Formula & Symmetry & Method & Debye temperature from elastic constants [K] \\
\hline
MgAuTa2 & P4/mmm, No. 123 & HSE06 & 264.5 \\
Cu2AuSbSe4 & I-42m & PBEsol & 186.9 \\
AuZrGe & P-6m2, No. 187 & HSE06 & 267.5 \\
NiZr2Hf & P4/mmm, No. 123 & PBEsol & 293.2 \\
Zn2HgMg2Te5 & R3m, No. 160 & PBEsol & 177.6 \\
CdSiPAs & I2_12_12_1, No. 24 & r²SCAN & 342.2 \\
Al3PAsSb & C222_1, No. 20 & PET-OMAD-S (machine-learned potential) & 361.4 \\
Sc3Pt2Al & Immm & HSE06 & 284.8 \\
AuPd2Pt & P4/mmm, No. 123 & PBEsol & 246.4 \\
MgHgS2 & Pmc21 & PET-OMAD-S (machine-learned potential) & 203.1 \\
GaIn2Hf & I-4m2, No. 119 & HISS & 286.5 \\
ZrAg3F7 & Cm, No. 8 & PBEsol & 184.0 \\
AlCd2NO2 & Cmc2_1, No. 36 & PBEsol & 357.5 \\
InSc2Se & R-3m, No. 166 & PBEsol & 317.9 \\
GaPd2Mg & P4/mmm, No. 123 & PBEsol & 292.1 \\
Y2NO & R-3m, No. 166 & PBEsol & 584.9 \\
Al2ZnPt5 & Cmmm, No. 65 & PBEsol & 336.6 \\
Mg3Ba2O5 & Immm, No. 71 & SevenNet-0 (machine-learned potential) & 439.9 \\
Ni2CdCa2 & Immm, No. 71 & PBEsol & 290.2 \\
TaBaN2 & R-3m, No. 166 & HSE06 & 472.5 \\
LiPd5 & Cmmm, No. 65 & PBEsol & 326.4 \\
PdSb2 & Pnnm, No. 58 & PBEsol & 236.1 \\
SrCa3Ru4P4 & I4mm & PET-OMat-S (machine-learned potential) & 348.4 \\
NaMg2Cd2P3 & R-3m & PBEsol & 320.4 \\